First-principles data

r2SCAN gives the cubic TbTeF (110) surface [P213] (remark: 4f levels left out) an ionisation energy of 5.80 eV. HSE06 predicts that tetragonal HfBa2Si2O8 [P4bm] has a theoretical minimum direct energy gap of 6.08 eV and a theoretical E_g (with SOC) of 5.99 eV. r2SCAN gives rhombohedral IrBO3 [R-3c] a crystal density of 9.05 g/cm³, an energy above the lowest-energy combination of other phases of 102 meV per atom and an E_coh of 5.96 eV/atom. r²SCAN+rVV10 gives monoclinic Ir2RhNi2 [C2/m] (wavelength: 633, thickness: 10) a yellowness (b*) of 1, a CIELAB chroma C*_ab of 1, a solar absorptance α_s (flat surface) of 23 %, a visible light transmittance of a film 10 nm thick of 11 %, a photon-energy span of the hyperbolic band of 0.00 eV and a reflectance contrast between polarisations at 633 nm of 1 points. HSE06 predicts that trigonal ordered Ga0.2Al0.8N [P3m1] has a theoretical VBM–CBM gap of 4.37 eV. Boltzmann equation in r²SCAN, with Ta's mass set to 26 predicts that trigonal Ta2Al2Mg2O9 [P-3c1] (temperature: 300, mass of: Ta, mass: 26.0) has a Tr(κ_ph)/3 at T = 300 K from the phonon Boltzmann equation at the r2SCAN level, with one atomic species assigned a different mass of 10.80 W/(m K), a largest eigenvalue of κ_lat (r2SCAN, phonon BTE, T = 300 K, one element's mass altered) of 12.98 W/(m K), a r2SCAN BTE phonon thermal conductivity κ_ph in the direction of poorest heat conduction at 300 K, with one element assigned a different mass of 9.71 W/(m K), a κ_lat anisotropy ratio (max/min) at 300 K from the r2SCAN phonon BTE with mass substitution on a single element of 1.34, a κ_lat (avg., isotopically pure, 300 K, r2SCAN-BTE, mass of one element modified) of 10.94 W/(m K) and a mean relative phonon linewidth at 300 K (BTE, r2SCAN, one element's mass changed) of 1.34 %. isotropic Eliashberg theory in r²SCAN gives orthorhombic RhRu2Ti3SiP2 [Amm2] (spin-orbit: if heavy) a superconducting transition temperature from isotropic Eliashberg theory of 4.2 K. r2SCAN gives monoclinic Ni5Si3 [C2/c] a crystal density of 7.02 g/cm³, an energy above the lowest-energy combination of other phases of 27 meV per atom, an E_coh of 5.15 eV/atom and a Fermi-level density of states of 0.48 per eV per atom. r²SCANh gives monoclinic NdNbO4 (neodymium niobate) [P2/c] a formation enthalpy of -3.42 eV/atom. Boltzmann equation in r²SCAN predicts that tetragonal Be2SiO4 (beryllium silicate) [I-42d] (temperature: 300) has an orientation-averaged phonon thermal conductivity at 300 K from r²SCAN Boltzmann transport calculations of 85.69 W/(m K), a worst-direction phonon thermal conductivity k_ph at 300 K (Boltzmann transport, r2SCAN) of 84.61 W/(m K), a ratio of κ_L in the most conductive direction to that in the least conductive at 300 K (Boltzmann transport, r²SCAN) of 1.02, a mean fractional phonon linewidth at T = 300 K from r²SCAN Boltzmann transport calculations of 0.30 % and a relative coherence contribution to the lattice thermal conductivity at 300 K (BTE, r2SCAN) of 1.03 %. r2SCAN predicts that MoN [P63/mmc] has a bulk modulus K of 372 GPa. When MoN (δ, hexagonal) is measured, the bulk modulus is 345 GPa. r2SCAN predicts that the (11-20) surface of IrB [P-6m2] has a γ_surf of 2.28 J m⁻².